Task: estimate the PBEsol+D3(BJ) result for the (11-20) surface of MgZn3S2Se2 (P3m1) (8.0 Å film).
Answer: IP 6.07 eV

Q: What does DFT-r2SCAN give for the (001) surface of low cristobalite (silica) (10.6 Å film)?
A: The IP is 8.41 eV.
In experiments on SiO2 (amorphous), the ionisation energy is 9.4 eV.